[r2SCAN] hexagonal O1 Pt3 Ti5 (P6_3/mcm): ε_2 at 0.5 eV excluding the intraband (Drude) term = 76, ε_2 at 0.75 eV excluding the intraband (Drude) term = 38, ε_2 at 1 eV excluding the intraband (Drude) term = 31, ε_2 at 1.25 eV excluding the intraband (Drude) term = 27, ε_2 at 1.5 eV excluding the intraband (Drude) term = 26, ε_2 at 2 eV excluding the intraband (Drude) term = 24
[r2SCAN] ScHf2Zn (I4/mmm): site-projected magnetic moment of Sc = 0.04 μ_B
[r2SCAN] tetragonal Au1 Ge4 Pt3 Y2 (P-4m2): ε′(633 nm) = -3.2, ε″(633 nm) = 13
[r2SCAN] orthorhombic Co2 Nb1 Ta2 W1 (Fmm2): computed energy gap including spin-orbit interaction = 0.00 eV
[r2SCAN] tetragonal In1 Ir5 Mg2 Si2 (P4/mbm): volume-normalized absorption cross section of a small nanosphere in water (400–700 nm) = 19 μm²/μm³, volume-normalized absorption cross section of a small nanosphere in water (700–1350 nm) = 6.0 μm²/μm³
[r2SCAN] orthorhombic La1 Pd2 Zn10 (Fmmm): Fermi-level DOS projected onto La 5d orbitals (per eV per La atom) = 1.48, Fermi-level DOS projected onto La 4f orbitals (per eV per La atom) = 0.11, Fermi-level DOS projected onto Pd 4d orbitals (per eV per Pd atom) = 0.29, Fermi-level DOS projected onto Zn 3d orbitals (per eV per Zn atom) = 0.010
[r2SCAN+rVV10] TlBaPS4 (P21/m): volume per atom = 26.7 Å³ per atom
[HSE06] trigonal Ca1 Ga1 I1 O6 (P-31c): computed VBM–CBM gap = 4.72 eV
[r2SCAN+rVV10] orthorhombic Cl4 Pb1 Rb2 (Pbam): density of states effective mass for electrons = 2.2 m_0, effective DOS N_c (T = 300 K) = 8.4e+19 per cm³, splitting between the lowest and second-lowest conduction bands = 0.00 eV, valence-band hole effective mass = 1.7 m_0, hole DOS effective mass = 1.8 m_0, valence-band effective DOS at 300 K = 6.2e+19 per cm³
[r2SCAN] tetragonal La2 O8 Ti2 Zn1 (P-4m2): effective mass of electrons in the (001) plane = 0.63 m_0
[r2SCAN] tetragonal Al1 Cu2 La1 Zn1 (I-4m2): ε_2 at 0.5 eV excluding the intraband (Drude) term = 96, ε_2 at 0.75 eV excluding the intraband (Drude) term = 64, ε_2 at 1 eV excluding the intraband (Drude) term = 38, ε_2 at 1.25 eV excluding the intraband (Drude) term = 22, ε_2 at 1.5 eV excluding the intraband (Drude) term = 15, ε_2 at 2 eV excluding the intraband (Drude) term = 15
[r2SCAN+rVV10] rhombohedral Ca3 La5 Se8 (R-3m): average net Bader charge per Ca atom = 1.45 e, average net Bader charge per La atom = 1.57 e, average net Bader charge per Se atom = -1.52 e
[r2SCAN+rVV10] C4H4CoN2O10V4 (P21/m): energy above the convex hull = 126 meV/atom, cohesive energy (E_coh) = 5.57 eV atom⁻¹, theoretical density = 3.01 g cm⁻³
[r2SCAN] cubic Ba14 Li1 N6 Na14 (Fm-3m): shear modulus G = 4.1 GPa, modulus of elasticity = 10.4 GPa, ν = 0.27, theoretical density = 2.70 g cm⁻³, B = 7.4 GPa, universal elastic anisotropy (A_U) = 0.22
[r2SCAN] LaSbS3 (Pnma): energy above the convex hull = 41 meV/atom, cohesive energy (E_coh) = 4.44 eV atom⁻¹, theoretical density = 4.99 g cm⁻³, SOC-corrected formation energy = -1.365 eV atom⁻¹
[r2SCAN+U] Ba3FeSb2O9 (C2/m): mean Bader atomic volume of barium = 21.4 Å3, mean Bader atomic volume of iron = 9.2 Å3, mean Bader atomic volume of antimony = 9.0 Å3, mean Bader atomic volume of oxygen = 12.9 Å3